DFT results

Calculations on V_Zn in ordered Hg₀.₅Zn₀.₅S [Pmn2₁] with r2SCAN with HSE06 band edges yield a transition level above valence band (+2/0) of 0.31 eV, a transition level below conduction band (+2/0) of 1.18 eV, a transition level above valence band (0/-2) of 0.62 eV and a transition level below conduction band (0/-2) of 0.87 eV.